Calculated properties

At the PBE0-D3(BJ) level, the gas-phase reaction Zr(NMe2)3(OCH2CF3) → Zr(NMe2)3 + OCH2CF3 shows a Zr-O bond length to the leaving ligand in the reactant of 1.978 Å, a Wiberg-Mayer bond order to the leaving group (total) of 0.81, a relaxed bond force constant k_relaxed for the bond that dissociates of 278 N/m, a Σq_Bader over the atoms of the leaving ligand, reactant state of -0.73 e and an electronic dissociation energy to unrelaxed fragments of 516 kJ/mol.

At the PBE0-D3(BJ) level, the gas-phase reaction Zr(MeCp)(OiPr)3 → Zr(MeCp)(OiPr)2 + OiPr shows a Zr-O bond length to the leaving ligand in the reactant of 1.936 Å, a Wiberg-Mayer bond order to the leaving group (total) of 0.96, a relaxed bond force constant k_relaxed for the bond that dissociates of 323 N/m, a Σq_Bader over the atoms of the leaving ligand, reactant state of -0.66 e and an electronic dissociation energy to unrelaxed fragments of 485 kJ/mol.

At the PBE0-D3(BJ) level, the gas-phase reaction Zr(MeCp)(OH)3 → Zr(MeCp)(OH)2 + OH shows a Zr-O bond length to the leaving ligand in the reactant of 1.948 Å, a Wiberg-Mayer bond order to the leaving group (total) of 0.96, a relaxed bond force constant k_relaxed for the bond that dissociates of 293 N/m, a Σq_Bader over the atoms of the leaving ligand, reactant state of -0.67 e and an electronic dissociation energy to unrelaxed fragments of 526 kJ/mol.

According to PBE0-D3(BJ), the gas-phase reaction Zr(NMe2)3(OEt) → Zr(NMe2)3 + OEt has a Zr-O bond length to the leaving ligand in the reactant of 1.946 Å, a Wiberg-Mayer bond order to the leaving group (total) of 0.92, a relaxed bond force constant k_relaxed for the bond that dissociates of 326 N/m, a Σq_Bader over the atoms of the leaving ligand, reactant state of -0.68 e and an electronic dissociation energy to unrelaxed fragments of 501 kJ/mol.

At the PBE0-D3(BJ) level, the gas-phase reaction Zr(OMe)3(OiPr) → Zr(OMe)2(OiPr) + OMe shows a Zr-O bond length to the leaving ligand in the reactant of 1.926 Å, a Wiberg-Mayer bond order to the leaving group (total) of 0.94, a relaxed bond force constant k_relaxed for the bond that dissociates of 376 N/m, a Σq_Bader over the atoms of the leaving ligand, reactant state of -0.66 e and an electronic dissociation energy to unrelaxed fragments of 493 kJ/mol.